- CrTiNbO6 (space group P-421m): r²SCAN formation energy from the elements -2.91 eV/atom
- Ca2Be3N3F (space group Cmce): HSE06 formation energy from the elements -1.63 eV/atom
- trigonal Al₂La₃O₉Sc (space group P3̄c1, trigonal): r²SCAN formation energy from the elements -3.67 eV/atom
- triclinic O₁₈SbTi₄V₃ (space group P1, triclinic): r²SCAN formation energy from the elements -2.70 eV/atom
- RhSbSe (space group Pbca): r²SCAN formation energy from the elements -0.63 eV/atom
- Ag2MoO4 (space group Fd-3m): HSE06 formation energy from the elements -1.18 eV/atom; vs measured: formation enthalpy -839.3 kJ/mol
- rhombohedral Bi₆O₁₂Te (space group R3̄, rhombohedral): r²SCAN formation energy from the elements -1.28 eV/atom
- monoclinic CsHSi₈ (space group P2₁/m, monoclinic): r²SCAN formation energy from the elements -0.01 eV/atom
- α-NaFeO2 (space group R-3m): r2SCAN+U formation energy from the elements -1.80 eV/atom; vs measured: formation enthalpy -698 kJ/mol, or -1.81 eV/atom (trigonal, 298 K)
- tetragonal AsCdPd (space group I4/mmm, tetragonal): r²SCAN formation energy from the elements -0.32 eV/atom
- orthorhombic F₄LuNa (space group Pnma, orthorhombic): r²SCAN formation energy from the elements -3.95 eV/atom
- trigonal Ga₂MgO₄Se₂W (space group P3m1, trigonal): r2SCAN+rVV10 formation energy from the elements -1.77 eV/atom
- rhombohedral Sb₄Sn (space group R3̄m, rhombohedral): r2SCAN+rVV10 formation energy from the elements 0.03 eV/atom
- Cs2Ba3O (space group Pmmn): r²SCAN formation energy from the elements -0.84 eV/atom
- orthorhombic CaO₁₁V₄ (space group Cmcm, orthorhombic): r²SCAN formation energy from the elements -2.65 eV/atom
- cubic BiK₂NbO₆ (space group Fm3̄m, cubic): HSE06 formation energy from the elements -1.81 eV/atom
- monoclinic Gd₃O₁₂SrTi₄ (space group Pm, monoclinic): r²SCAN formation energy from the elements -3.48 eV/atom
- cubic InLiPtTi (space group F4̄3m, cubic): r²SCAN formation energy from the elements -0.56 eV/atom
- tetragonal Al₄Cu (space group I4/m, tetragonal): r²SCAN formation energy from the elements -0.02 eV/atom
- eulytine (Bi₄O₁₂Si₃): r²SCAN formation energy from the elements -2.18 eV/atom
- KSb2O4 (space group Fd-3m): r2SCAN+rVV10 formation energy from the elements -1.16 eV/atom
- orthorhombic LiO₂Sc (space group Pnma, orthorhombic): r2SCAN+rVV10 formation energy from the elements -3.26 eV/atom
- rhombohedral ordered Sn₀.₅Ge₀.₅Te (space group R3m, rhombohedral): r²SCAN formation energy from the elements -0.16 eV/atom
- orthorhombic NNbO₅Sr₂W (space group Pmmm, orthorhombic): rev-vdW-DF2 formation energy from the elements -2.59 eV/atom
- monoclinic Bi₂O₇Ti₂ (space group Cc, monoclinic): r2SCANh formation energy from the elements -2.41 eV/atom
- orthorhombic As₂Bi₃Sb (space group Cmc2₁, orthorhombic): r²SCAN formation energy from the elements 0.03 eV/atom
- hexagonal CsNdO₂ (space group P6₃/mmc, hexagonal): r2SCAN+rVV10 formation energy from the elements -2.83 eV/atom
- trigonal Hf₃S₆Tl (space group P3̄m1, trigonal): r2SCAN+rVV10 formation energy from the elements -1.63 eV/atom
- cubic Sn (space group I4̄3m, cubic): HSE06 formation energy from the elements 0.07 eV/atom; vs measured: Sn (grey, Fd-3m): formation enthalpy -2.1 kJ/mol (298 K)
- rhombohedral B₉C₇N₈ (space group R3m, rhombohedral): r²SCAN formation energy from the elements -0.86 eV/atom
- rhombohedral HgO₆PbTi₂ (space group R3, rhombohedral): r²SCAN formation energy from the elements -2.30 eV/atom
- cubic Al₁₁Cu₅Li₁₆ (space group I4̄3m, cubic): r²SCAN formation energy from the elements -0.20 eV/atom